Compound; Symmetry; Case; Method; Remark; Result
monoclinic In4SiGeO2; C2, no. 5; -; SevenNet-l3i5 (machine-learned potential); -; energy of mixing from In2GeO and In2SiO in the I-42d structure -0.234 meV/atom
W3CrB4; Imm2; (100) surface, 4.6 Å film; DFT-r2SCAN; -; "density of states within about 0.2 eV of the Fermi level 0.539 states/eV per atom; spin polarisation near the Fermi level -1.12 %; largest spin moment on one atom 2.852 μB"
rhombohedral Cr2MnGeSe6; R3, no. 146; V_Se^0 (site 2 of 2), 30-atom cell, from the pure elements; r²SCAN+rVV10; doubtful: it includes the strain energy of another functional's geometry; defect formation energy 1.79 eV
tetragonal CuAg2PS4; I-4, no. 82; -; PET-OMAD-S+D3(BJ) (machine-learned potential); -; "shear modulus (Hill average) 13.50 GPa; Young's modulus (Hill average) 38.39 GPa; elastic constant C11 103.8 GPa; elastic constant C12 81.91 GPa; elastic constant C13 72.39 GPa; elastic constant C33 84.34 GPa"
orthorhombic TlAuSb; Pna21, no. 33; -; DFT-HSE06; -; density of states within about 0.4 eV of the Fermi level 0.220 states/eV per atom
monoclinic Ni6PdFe3; P21/m, no. 11; (100) slab, 12.6 Å film; DFT-r2SCAN; -; work function 4.27 eV
rhombohedral Al2Mo3Ti3; R32, no. 155; -; SevenNet-0 (machine-learned potential); without LO-TO splitting; top optical phonon 272 cm-1
monoclinic AlIn2P3; P21, no. 4; V_P^0 (next to 3 Al and 1 In), 24-atom cell; DFT-PBEsol; doubtful; "net spin moment of the cell 0.220 μB; largest spin moment on one atom 0.029 μB"